Simulation summary

1. Si-H cleavage reaction between the HF2⁻ anion and SiGe in aqueous media (cluster model: Si(GeH3)(SiH3)2-H), 3 more waters included explicitly, 1 mol dm⁻³ etchant, proceeds directly with no adduct: r2SCAN-D4/SMD//B3LYP-D4 (remark: this method missed its lab check; the change with temperature is unreliable) log10 of the reaction rate per bond in 1/s from the Eyring equation at 80 °C with 1 M etchant -0.6
2. the aqueous cleavage of the Ge-H bond of Ge(GeH3)2(OH)-H (a cluster model of germanium) by HF2⁻, 3 further explicit waters, etchant at 1 mol/L, associative path: ωB97M-V/C-PCM//B3LYP-D4 (remark: this method missed its lab check; the change with temperature is unreliable; ωB97M-V's barriers for Ge and SiGe are far above those from measured etch rates) log10 of the reaction rate per bond in 1/s from the Eyring equation at 80 °C with 1 M etchant -6.4
3. aqueous cleavage of the Ge-F bond of [GeF5-F]²⁻ by acid hydrolysis with H3O⁺, 3 extra explicit H2O, [etchant] = 1 M, dissociative mechanism: r2SCAN-D4/SMD//B3LYP-D4 (remark: this method missed its lab check; the change with temperature is unreliable) log10 of the reaction rate per bond in 1/s from the Eyring equation at 80 °C with 1 M etchant 2.4, log10 of the reaction rate per bond in 1/s from the Eyring equation at 160 °C with 1 M etchant 2.6
4. HF-induced Ge–H bond breaking in the SiGe model cluster Ge(GeH3)2(SiH3)–H in water, 3 more waters included explicitly, 1 mol dm⁻³ etchant, proceeds directly with no adduct: LC-ωPBE-D3(BJ)/SMD//B3LYP-D4 (remark: this method missed its lab check; the change with temperature is unreliable; ωB97M-V's barriers for Ge and SiGe are far above those from measured etch rates) log10 of the reaction rate per bond in 1/s from the Eyring equation at 80 °C with 1 M etchant -10.5
5. Ge–H bond oxidation in GeH(GeH3)2-H (germanium cluster model) by aqueous H2O2, 2 extra explicit waters, c(etchant) = 1 mol/L, oxidation in one step: PBE0-D3(BJ)/SMD//B3LYP-D4 (remark: this method missed its lab check; the change with temperature is unreliable; B3LYP-D4 and ωB97M-V disagree, so the saddle may be misplaced; ωB97M-V's barriers for Ge and SiGe are far above those from measured etch rates) log10 of the reaction rate per bond in 1/s from the Eyring equation at 80 °C with 1 M etchant -6.7
6. aqueous-phase Si–C bond cleavage by H2O in a Si(OH)3-CH3 cluster model of low-k organosilicate glass, +3 explicit H2O, pure H2O, associative: LC-ωPBE-D3(BJ)/SMD//B3LYP-D4 (remark: this method missed its lab check; the change with temperature is unreliable) log10 of the Eyring rate constant per bond (s⁻¹) in pure water at 80 °C -19.5, log10 of the Eyring rate constant per bond (s⁻¹) in pure water at 160 °C -15.3
7. aqueous cleavage of the Si-C bond of Si(OH)3-C≡CH (a cluster model of a low-k film, as made or after a plasma) by acid hydrolysis with H3O⁺, associative pathway, 3 additional explicit waters, etchant concentration 1 mol/L: LC-ωPBE-D3(BJ)/SMD//B3LYP-D4 (remark: this method missed its lab check; the change with temperature is unreliable; probably too high, as the hydronium must stay beside the bond) log10 of the reaction rate per bond in 1/s from the Eyring equation at 80 °C with 1 M etchant -11.9, log10 of the reaction rate per bond in 1/s from the Eyring equation at 160 °C with 1 M etchant -9.3
8. Si(OH)3-OAs(OH)2 + OH⁻ reaction in water (Si–O cleavage, cluster model of arsenic-doped oxide), associative pathway, 3 additional explicit waters, etchant concentration 1 mol/L: r2SCAN-D4/SMD//B3LYP-D4 (remark: this method missed its lab check; the change with temperature is unreliable) log10 of the reaction rate per bond in 1/s from the Eyring equation at 80 °C with 1 M etchant 6.4
9. the aqueous cleavage of the Sn-O bond of Sn(CH3)(OH)2-OSn(OH)2CH3 (a cluster model of a tin-oxo resist) by H2O2 (keeping its O-O bond), 3 further explicit waters, etchant at 1 mol/L, a path on which the metal first binds the new group: PBE0-D3(BJ)/SMD//B3LYP-D4 (remark: this method missed its lab check; the change with temperature is unreliable; the metal has fewer neighbors than in many solids, so may react far more easily than its film; the metal may hold too few waters; ωB97M-V's barriers on metals are below measured ones; forms with a further bridge, which can be much lower, were left out) log10 of the reaction rate per bond in 1/s from the Eyring equation at 80 °C with 1 M etchant 8.5
10. HF-mediated Si–N bond cleavage in the Si(NH2)2F-NHSiH3 cluster model of SiN_x in water, associative pathway, 4 additional explicit waters, etchant concentration 1 mol/L: PBE0-D3(BJ)/SMD//B3LYP-D4 (remark: this method missed its lab check; the change with temperature is unreliable; probably overstates the barrier, as another protonated group would leave first; ωB97M-V's Si-N barriers are far below those from measured etch rates) log10 of the reaction rate per bond in 1/s from the Eyring equation at 80 °C with 1 M etchant 4.1
11. the aqueous cleavage of the Si-Br bond of Si(SiH3)3-Br (a cluster model of silicon after a halogen's etch) by water (helped by F⁻), 3 further explicit waters, etchant at 1 mol/L, associative path: LC-ωPBE-D3(BJ)/SMD//B3LYP-D4 (remark: this method missed its lab check; the change with temperature is unreliable; rough, as its top isn't a saddle) log10 of the reaction rate per bond in 1/s from the Eyring equation at 80 °C with 1 M etchant 6.9
12. the aqueous cleavage of the Ge-Ge bond of Ge(GeH3)(OH)2-GeH3 (a cluster model of germanium) by HCl, 3 further explicit waters, etchant at 1 mol/L, its parts already together, direct path with no adduct: ωB97M-V/C-PCM//B3LYP-D4 (remark: this method missed its lab check; the change with temperature is unreliable; ωB97M-V's barriers for Ge and SiGe are far above those from measured etch rates) log10 of the pseudo-first-order Eyring rate constant per bond in s⁻¹ at 80 °C and 1 mol/L preassociated etchant -7.7
13. H3O⁺-mediated Ga–P bond hydrolysis in Ga(OH)2(H2O)–PH2 (GaP cluster model) in aqueous solution, no further explicit waters, etchant at 1 mol/L, hydrolysis: LC-ωPBE-D3(BJ)/SMD//B3LYP-D4 (remark: this method missed its lab check; the change with temperature is unreliable; the metal has fewer neighbors than in many solids, so may react far more easily than its film; the metal may hold too few waters; with so few waters the separated reactants lie too high, so the etchant seems too reactive; ωB97M-V's barriers on metals are below measured ones) log10 of the reaction rate per bond in 1/s from the Eyring equation at 80 °C with 1 M etchant 2.6, log10 of the reaction rate per bond in 1/s from the Eyring equation at 160 °C with 1 M etchant 4.5
14. H3PO4-assisted hydrolysis of the Si–N bond in the silicon nitride cluster model Si(NH2)2(OH)-NHSiH3 in aqueous solution, associative pathway, 3 additional explicit waters, etchant concentration 1 mol/L: PBE0-D3(BJ)/SMD//B3LYP-D4 (remark: this method missed its lab check; the change with temperature is unreliable; probably overstates the barrier, as another protonated group would leave first; ωB97M-V's Si-N barriers are far below those from measured etch rates) log10 of the reaction rate per bond in 1/s from the Eyring equation at 80 °C with 1 M etchant 6.0, log10 of the reaction rate per bond in 1/s from the Eyring equation at 160 °C with 1 M etchant 7.3
15. oxidation by aqueous H2O2 of the Si–Si bond in silicon modeled as a Si(SiH3)F2–SiH3 cluster, reactants plus 3 explicit H2O, etchant conc. 1 M, multistep oxidative route: DLPNO-CCSD(T)/CBS//B3LYP-D4 plus ωB97M-V/SMD solvation (remark: this method missed its lab check; the change with temperature is unreliable) log10 of the reaction rate per bond in 1/s from the Eyring equation at 80 °C with 1 M etchant 0.8
16. aqueous cleavage of the Si-Si bond of Si(BH3⁻)(SiH3)(OH)-SiH3 (a cluster model of silicon with boron) by OH⁻, associative pathway, 3 additional explicit waters, etchant concentration 1 mol/L: PBE0-D3(BJ)/SMD//B3LYP-D4 (remark: this method missed its lab check; the change with temperature is unreliable; continuum solvation is poor at so high a charge) log10 of the reaction rate per bond in 1/s from the Eyring equation at 80 °C with 1 M etchant -0.8